With DFT-r2SCAN, we obtain for TiSi₂ (C2/c) a density of states within about 0.4 eV of the Fermi level of 0.264 states/eV per atom.

With PET-OMat-S (machine-learned potential), we obtain for CoRhAs2 (P21/m) (remark: without LO-TO splitting) a highest zone-center phonon of 274 cm-1.

With DFT-HSE06, we obtain for Nb₄Ti₅ (Fmmm) a volume of 17.4 Å³/atom.

Calculations on B substituting for Si (site 2 of 2) in Ge4Si (Cm) (1 in 6) with DFT-r2SCAN yield a calculated widest gap near the Fermi level of 0.657 eV and a calculated gap between filled and empty levels of 0.000 eV. When undoped Ge0.8Si0.2 (alloy, Fd-3m) is measured, the band gap is 0.86 eV (single crystal).

With DFT-HSE06, we obtain for Ni₄PtFeMn₄(110) (P4mm) (film 8.2 angstroms in thickness) a magnetic moment of 2.32 μB/atom.

With DFT-PBEsol, we obtain for In substituting for Cd in Rb2CdZnF6 (Fm-3m) (1 in 4) a calculated widest gap near the Fermi level of 2.727 eV and a calculated gap between filled and empty levels of 0.000 eV.

Calculations on ZnCd₄Se₂Te₃ (Imm2) with Stillinger-Weber (force field) (remark: without LO-TO splitting) yield a highest zone-center phonon of 265 cm-1.

With HSE06+D3(BJ), we obtain for U2SO3Cl4 (R3m) (remark: doubtful) an electron effective mass of 7.90 m_e.